1. Ca$_2$SnO$_4$ (space group Pbam, no. 55), wavelength: 193, thickness: 2000, diameter: 50, bias: 3, gap: HSE06, bands: semilocal, shift: 1.24: a photodiode's simulation (drift-diffusion from r²SCAN and HSE06, with an input set by hand) (remark: with an input set by hand) photodiode f$_{3dB}$ 6.89 GHz, photodiode quantum efficiency (QE) at 193 nm 100 %, efficiency-bandwidth product 6.89 GHz, saturation photocurrent per unit area 689.3 A/cm²
2. SrMg2Zn3 (space group Cmmm): r2SCAN bulk modulus B$_0$ 46 GPa
3. BaSrZn (space group P4/nmm): r²SCAN+rVV10 bulk modulus B$_0$ 18 GPa
4. CdSnSbP (space group Cc, no. 9): HSE06 lattice contribution to the thermal conductivity at 300 K, maximum over all directions (Boltzmann transport, HSE06) 7.67 W m-1 K-1
5. Y$_4$ZnS$_2$ (space group Cmcm, no. 63): r2SCAN ΔH$_f$ -1.4 eV atom⁻¹
6. orthorhombic Cu3K2S5U (space group #63): r²SCAN+rVV10 mass per unit volume 4.70 g/cm³, E$_{hull}$ (compound itself excluded from the hull) -21 meV atom⁻¹, E$_{coh}$ 4.39 eV atom⁻¹, total DOS at the Fermi energy 0.32 per eV per atom
7. Mn$_2$FeCr$_3$O$_8$ (space group R$\bar{3}$m, no. 166), temperature: 300: Boltzmann equation in the hybrid HSE06 (remark: without scattering by spins) direction-averaged lattice thermal conductivity κ$_{lat}$ at 300 K from the HSE06 phonon BTE 26.35 W m-1 K-1, lowest directional lattice thermal conductivity at 300 K from the Boltzmann transport equation with HSE06 26.13 W m-1 K-1, lattice thermal conductivity anisotropy ratio κ$_{max}$/κ$_{min}$ at 300 K (BTE, HSE06) 1.01
8. AgGa$_5$Se$_4$S$_4$ (space group P$\bar{4}$2m, no. 111): r²SCAN+rVV10 volume 23 Å³ per atom